{"formula": "wurtzite MgO", "case": "pressure: 4.5 GPa", "xc": "GW (G₀W₀@PBE)", "theoretical minimum direct band gap [eV]": 5.886, "lab value": "MgO (Fm-3m) at ambient pressure: band gap 7.8 eV (direct)"}
{"formula": "GeSi2O6", "sg": "C2, no. 5", "case": "(001) biaxial strain, ε = +1%", "xc": "DFT-PBE", "theoretical minimum direct band gap [eV]": 4.725}
{"formula": "ordered Ga0.75Al0.25As0.25Sb0.75", "sg": "R3m, no. 160", "xc": "DFT-PBEsol", "remark": "doubtful: the gap is so narrow that the bands may be crossed or inverted", "theoretical minimum direct band gap [eV]": 0.103}
{"formula": "cubic BaZrO3", "sg": "Pm-3m", "case": "-0.8% biaxial strain in the (110) plane", "xc": "HSE06@PBE", "theoretical minimum direct band gap [eV]": 5.189, "lab value": "unstrained BaZrO3 (cubic perovskite, Pm-3m): smallest direct gap 5.3 eV (Γ-Γ)"}
{"formula": "In2Si2O7", "sg": "C2/m, no. 12", "case": "-2.4% [100] uniaxial strain", "xc": "DFT-PBEsol", "theoretical minimum direct band gap [eV]": 2.862}
{"formula": "beta-Al2Ca3N4", "case": "-1% [001] uniaxial strain", "xc": "HSE06@PBE", "theoretical minimum direct band gap [eV]": 3.950}
{"formula": "Cs4BiTaCl12", "sg": "R-3m", "case": "+1% biaxial strain in the (0001) plane, other dimensions held", "xc": "PW91", "theoretical minimum direct band gap [eV]": 1.208}
{"formula": "MgTe3", "sg": "P-42_1m, no. 113", "case": "(001) biaxial strain, ε = -2%", "xc": "DFT-PBEsol", "theoretical minimum direct band gap [eV]": 0.644}
{"formula": "matlockite-type BiOCl", "xc": "GW (G₀W₀@PBE)", "theoretical minimum direct band gap [eV]": 3.723, "lab value": "smallest direct gap 3.5 eV (298 K, optical absorption)"}
{"formula": "Ta2LiAgO6", "sg": "Cmmm, no. 65", "case": "in the NaLiTa2O6 lattice", "xc": "DFT-PBE", "theoretical minimum direct band gap [eV]": 1.615}
{"formula": "cubic perovskite RbMgF3", "sg": "Pm-3m", "xc": "HSEsol", "theoretical minimum direct band gap [eV]": 9.548}
{"formula": "AgCsO", "sg": "Cmcm, no. 63", "xc": "PBE0@PBE", "theoretical minimum direct band gap [eV]": 3.364}